Simulation summary

When BaSr3In4As2P2 (Cm) (2 + 2 superlattice) is calculated with HSE06, the E_form is -0.78 eV per atom.

We ran r²SCAN on Si1 Ti1 Zr1 (P4/nmm) (1 + 1 superlattice) and found that its E_form is -0.46 eV per atom.

We ran r²SCAN on As1 Cu1 P1 Zr2 (P3m1) (2 + 2 superlattice) and found that its E_form is -1.04 eV per atom.

We ran vdW-DF-C09 on Cu3 In1 (I4/mmm) (remark: doubtful: it relaxed to a cell whose proportions differ from the given one's by over 8%) and found that its E_form is 0.05 eV per atom.

We ran HSE06 on Cd2ScN (R-3m) and found that its E_form is 0.42 eV per atom.

When ScTiAu2 (Pmm2) (1 + 1 superlattice) is calculated with rMS-RPBEl (remark: doubtful), the E_form is -0.67 eV per atom.

We ran r²SCAN on Ga1 Ge1 Ni4 Sr2 (P2_1/m) (2 + 2 superlattice) and found that its E_form is -0.39 eV per atom.

When Ni3Si (Pm-3m) is calculated with MACE-MPA-0 (machine-learned potential), the E_form is -0.44 eV per atom. Measurements on Ni3Si (Pm-3m) find a formation enthalpy of -149.1 kJ/mol (298 K).